DFT results

Al2InGaTe2Se2 (#6) by r2SCAN+D3(BJ) -> theoretical bandgap energy 1.03 eV
NbRh5, thin film exposing the (100) face, roughly 8 Å in thickness, outermost Nb sites occupied by Ta by HSE -> theoretical bandgap energy 0.00 eV
SrAu2AgGe, thin film exposing the (010) face, ~9 Å slab cut parallel to {100} of the tetragonal parent structure, with Pb occupying the outermost Ge sites by HSE -> theoretical bandgap energy 0.00 eV
Cu2In2Sb(110) surface (#12), 10.5 Å thick layer by HSE -> theoretical bandgap energy 0.00 eV
BaPdIn (#189) by r²SCAN -> theoretical bandgap energy 0.00 eV
Mo2C(010) surface (#58), 13.0 Å thick layer by r²SCAN -> theoretical bandgap energy 0.00 eV [lab value: bulk MoC0.5 (alloy, β, hexagonal, P63/mmc): band gap = 0 eV (a metal, no gap)]
KRh2P2(100) surface (#139), 3.9 Å thick layer by PBEsol+DMFT -> theoretical bandgap energy 0.00 eV
TaCu2Zn3(110) surface (#123), 8.0 Å thick layer by HSEsol+SOC -> theoretical bandgap energy 0.00 eV